With r2SCAN, we obtain for Y2RuRh [P4/mmm, no. 123] an E_f of -0.60 eV per atom. Calculations on Ru5Si3 [Pbam] with r2SCAN yield an E_f of -0.46 eV per atom. With r2SCAN, we obtain for Ca2Ag9In [R-3m, no. 166] an E_f of -0.11 eV per atom. Calculations on CaSbS2Br [C2/m] with r2SCAN+rVV10 yield an E_f of -1.34 eV per atom. With r2SCAN+rVV10, we obtain for SbH2Cl6 [C2/c, no. 15] an E_f of -0.77 eV per atom. With r2SCAN, we obtain for NaRa3RuO6 [R-3c, no. 167] an E_f of -2.23 eV per atom. Calculations on Cs2Li2UTe4 [C2/m, no. 12] with r2SCAN+rVV10 yield an E_f of -1.26 eV per atom. Calculations on SrPd2Ag10 [Fmmm, no. 69] with r2SCAN yield an E_f of -0.13 eV per atom. Calculations on BaAu6Sn4 [P-6, no. 174] with r2SCAN yield an E_f of -0.31 eV per atom. Calculations on Li4CrSbPo2O12 [P1, no. 1] with r2SCAN yield an E_f of -1.58 eV per atom. Calculations on YbCo3 [R-3m] with r2SCAN yield an E_f of -0.05 eV per atom. Calculations on NpPuO5 [C2/c, no. 15] with r2SCAN yield an E_f of -3.17 eV per atom. Calculations on Mn2Cu2Al3 [Cmmm, no. 65] with r2SCAN yield an E_f of -0.23 eV per atom. Calculations on Hf2NbSi2 [P4/mbm, no. 127] with r2SCAN yield an E_f of -0.86 eV per atom. Calculations on Ni4InSn6 [I-42m] with r2SCAN yield an E_f of -0.03 eV per atom. Calculations on Ni2MnIrO8 [Cmmm, no. 65] with r2SCAN+U yield an E_f of -1.09 eV per atom. Calculations on Sc2Ga2Te [R-3m, no. 166] with r2SCAN yield an E_f of -0.94 eV per atom. With r2SCAN, we obtain for PbTc2O3F6 [P-3m1, no. 164] an E_f of -2.16 eV per atom. With r2SCAN+rVV10, we obtain for C11H12N4S2 [P-1, no. 2] an E_f of 0.02 eV per atom. Calculations on RbZnInBr4 [P21/m, no. 11] with r2SCAN+rVV10 yield an E_f of -1.23 eV per atom. With r2SCAN, we obtain for SnNbS2 [P-6m2, no. 187] an E_f of -0.88 eV per atom. With r2SCAN, we obtain for Pt6Cu5Al [Cmmm, no. 65] an E_f of -0.38 eV per atom. Calculations on Tl4NpF10 [C2/m, no. 12] with r2SCAN yield an E_f of -2.58 eV per atom. Calculations on Ba4CuSb3O12 [Im-3m, no. 229] with r2SCAN yield an E_f of -2.21 eV per atom. Calculations on FePdAl2 [P4/mmm, no. 123] with r2SCAN yield an E_f of -0.58 eV per atom. Calculations on CaMn4S8 [R-3m, no. 166] with r2SCAN yield an E_f of -1.05 eV per atom. With r2SCAN, we obtain for Sr3In8Ga3 [Immm, no. 71] an E_f of -0.38 eV per atom. Calculations on Fe5O2F8 [P21/c, no. 14] with r2SCAN+U yield an E_f of -2.32 eV per atom. With r2SCAN+rVV10, we obtain for MgAsSe3 [R-3, no. 148] an E_f of -0.61 eV per atom. With r2SCAN+rVV10, we obtain for Hg2IBr3 [Pmm2] an E_f of -0.45 eV per atom. With r2SCAN, we obtain for La2Pd3Al4Si [P-4m2, no. 115] an E_f of -0.81 eV per atom. Calculations on C20H40CoN4O12 [P-1, no. 2] with r2SCAN+rVV10 yield an E_f of -0.47 eV per atom.